Within r²SCAN+U, monoclinic BaF₇FeMn (C2/c) is found to have a B/G of 2.63, a speed of sound (longitudinal) of 4.69 km/s, a sound velocity vT (shear mode) of 2.35 km/s, a Debye sound velocity vD of 2.64 km/s, a Debye temperature (ΘD) of 330 K and a κL,min of 0.92 W/(m K).
Within r2SCAN meta-GGA, orthorhombic Al₃HfNiRh₂Zr₂ (Amm2) (remark: metallic, and in good metals electrons carry most of the heat) is found to have a B/G of 2.56, a speed of sound (longitudinal) of 5.54 km/s, a sound velocity vT (shear mode) of 2.81 km/s, a Debye sound velocity vD of 3.15 km/s, a Debye temperature (ΘD) of 368 K and a κL,min of 0.95 W/(m K).
Within r2SCAN meta-GGA, BiSnF7 (P21/c) is found to have a B/G of 1.60, a speed of sound (longitudinal) of 3.77 km/s, a sound velocity vT (shear mode) of 2.20 km/s, a Debye sound velocity vD of 2.44 km/s, a Debye temperature (ΘD) of 292 K and a κL,min of 0.73 W/(m K).
tetragonal AsGe₃La₂Rh₄ (P-4m2) was studied in r2SCAN meta-GGA (remark: metallic, and in good metals electrons carry most of the heat), where its B/G equals 2.64, its speed of sound (longitudinal) equals 4.91 km/s, its sound velocity vT (shear mode) equals 2.46 km/s, its Debye sound velocity vD equals 2.76 km/s, its Debye temperature (ΘD) equals 310 K and its κL,min equals 0.78 W/(m K).
orthorhombic CdCsSmTe₃ (Cmcm) was studied in r²SCAN+rVV10, where its B/G equals 1.55, its speed of sound (longitudinal) equals 2.63 km/s, its sound velocity vT (shear mode) equals 1.55 km/s, its Debye sound velocity vD equals 1.72 km/s, its Debye temperature (ΘD) equals 153 K and its κL,min equals 0.28 W/(m K).
monoclinic IrSe₂TeY₄ (P2/m) was studied in r²SCAN+rVV10 (remark: metallic, and in good metals electrons carry most of the heat), where its B/G equals 1.83, its speed of sound (longitudinal) equals 4.21 km/s, its sound velocity vT (shear mode) equals 2.36 km/s, its Debye sound velocity vD equals 2.63 km/s, its Debye temperature (ΘD) equals 266 K and its κL,min equals 0.57 W/(m K).
Ca3ScIn4 (P4/mmm) was studied in r2SCAN meta-GGA (remark: metallic, and in good metals electrons carry most of the heat), where its B/G equals 1.75, its speed of sound (longitudinal) equals 4.00 km/s, its sound velocity vT (shear mode) equals 2.28 km/s, its Debye sound velocity vD equals 2.53 km/s, its Debye temperature (ΘD) equals 252 K and its κL,min equals 0.53 W/(m K).
rhombohedral FKO₆Te₃ (R-3) was studied in r2SCAN meta-GGA, where its B/G equals 2.11, its speed of sound (longitudinal) equals 3.39 km/s, its sound velocity vT (shear mode) equals 1.83 km/s, its Debye sound velocity vD equals 2.04 km/s, its Debye temperature (ΘD) equals 238 K and its κL,min equals 0.60 W/(m K).
trigonal CHf₄In₂N (P-3m1) was studied in r2SCAN meta-GGA (remark: metallic, and in good metals electrons carry most of the heat), where its B/G equals 1.60, its speed of sound (longitudinal) equals 4.77 km/s, its sound velocity vT (shear mode) equals 2.79 km/s, its Debye sound velocity vD equals 3.09 km/s, its Debye temperature (ΘD) equals 357 K and its κL,min equals 0.87 W/(m K).
Within r2SCAN meta-GGA, Na4Mg(SCN)6 (P-31c) is found to have a B/G of 1.52, a speed of sound (longitudinal) of 3.81 km/s, a sound velocity vT (shear mode) of 2.26 km/s, a Debye sound velocity vD of 2.50 km/s, a Debye temperature (ΘD) of 277 K and a κL,min of 0.64 W/(m K).
Zn4Se3S (R3m) was studied in r2SCAN meta-GGA, where its B/G equals 2.18, its speed of sound (longitudinal) equals 4.67 km/s, its sound velocity vT (shear mode) equals 2.49 km/s, its Debye sound velocity vD equals 2.79 km/s, its Debye temperature (ΘD) equals 296 K and its κL,min equals 0.69 W/(m K).
Within r2SCAN meta-GGA, Ti6Sn5 (P63/mmc) (remark: metallic, and in good metals electrons carry most of the heat) is found to have a B/G of 1.78, a speed of sound (longitudinal) of 5.31 km/s, a sound velocity vT (shear mode) of 3.01 km/s, a Debye sound velocity vD of 3.34 km/s, a Debye temperature (ΘD) of 371 K and a κL,min of 0.88 W/(m K).
monoclinic Mn₂P₂S₇ (C2) was studied in r2SCAN meta-GGA, where its B/G equals 2.05, its speed of sound (longitudinal) equals 4.07 km/s, its sound velocity vT (shear mode) equals 2.21 km/s, its Debye sound velocity vD equals 2.47 km/s, its Debye temperature (ΘD) equals 259 K and its κL,min equals 0.59 W/(m K).
Within r2SCAN meta-GGA, K3Ta2AsS11 (Cc) is found to have a B/G of 1.69, a speed of sound (longitudinal) of 2.99 km/s, a sound velocity vT (shear mode) of 1.72 km/s, a Debye sound velocity vD of 1.91 km/s, a Debye temperature (ΘD) of 193 K and a κL,min of 0.41 W/(m K).
orthorhombic B₃LaNiO₇ (Cmme) was studied in r²SCAN+U, where its B/G equals 1.69, its speed of sound (longitudinal) equals 8.47 km/s, its sound velocity vT (shear mode) equals 4.87 km/s, its Debye sound velocity vD equals 5.41 km/s, its Debye temperature (ΘD) equals 771 K and its κL,min equals 2.3 W/(m K).
hexagonal LuPdZn (P-62m) was studied in r2SCAN meta-GGA (remark: metallic, and in good metals electrons carry most of the heat), where its B/G equals 3.95, its speed of sound (longitudinal) equals 3.68 km/s, its sound velocity vT (shear mode) equals 1.60 km/s, its Debye sound velocity vD equals 1.81 km/s, its Debye temperature (ΘD) equals 203 K and its κL,min equals 0.55 W/(m K).